DFT results

## AsTe (P-3m1, #164)
r²SCAN+rVV10 results
g(E_F): 0.043 per eV per atom

## Ti4C2BiAs (P-6m2, #187)
DFT (r2SCAN) results
g(E_F): 0.51 per eV per atom

## TiMo3B4 (Amm2)
DFT (r2SCAN) results
g(E_F): 0.45 per eV per atom

## AlZnAg2 (P4/mmm, #123)
DFT (r2SCAN) results
g(E_F): 0.18 per eV per atom

## HoIrGe2 (Immm)
DFT (r2SCAN) results
g(E_F): 0.28 per eV per atom

## Nb3Ta10 (P-1, #2)
DFT (r2SCAN) results
g(E_F): 1.25 per eV per atom

## Ca5C4S (Cm, #8)
DFT (r2SCAN) results
g(E_F): 0.37 per eV per atom

## Ga3CuTi4 (P4/mmm, #123)
DFT (r2SCAN) results
g(E_F): 0.46 per eV per atom